Calculations on a neutral Ge vacancy (VGe) (next to 2 Ge and 2 Si) in triclinic Ge7Si5 in P1 (36-atom simulation cell, Ge-rich chemical potentials) with DFT-PBE (remark: doubtful: it includes the strain energy of another functional's geometry) yield a formation energy of 2.67 eV.
With revPBE, we obtain for a neutral In antisite on the Zn site (InZn) in rhombohedral ZnInAlS4 in R3m (28-atom simulation cell, with respect to the elemental phases) (remark: doubtful: it includes the strain energy of another functional's geometry) a formation energy of 1.30 eV.
Calculations on a neutral S vacancy (site 4 of 4) in Cd2SSe in Pm (32-atom cell, from the pure elements) with PET-OMat-S (machine-learned potential) yield a formation energy of 2.51 eV.
Calculations on a neutral W vacancy (VW) in trigonal WNbSe3Te in P3m1 (24-atom simulation cell, with respect to the elemental phases) with rev-vdW-DF2 yield a formation energy of 2.90 eV.
Calculations on a neutral Al vacancy (VAl) (site 1 of 3) in monoclinic ordered Ga0.25Al0.75As in P2/m (32-atom simulation cell, with respect to the elemental phases) with DFT-PBE yield a formation energy of 1.53 eV.
Calculations on a neutral Hf antisite on the Zr site (HfZr) in rhombohedral ordered Hf0.5Zr0.5C in R-3m (28-atom simulation cell, with respect to the elemental phases) with DFT-PBE yield a formation energy of -0.12 eV.
With MACE-MPA-0 (machine-learned potential), we obtain for a neutral Ge vacancy (next to 3 Co and 6 Ti) in Ti3Co3Ge2Si in P3 (27-atom cell, from the pure elements) a formation energy of 3.09 eV.
Calculations on a neutral Ta vacancy in TaNbSSe3 in P3m1 (24-atom cell, from the pure elements) with r²SCAN+rVV10 (remark: doubtful: it includes the strain energy of another functional's geometry) yield a formation energy of 4.03 eV.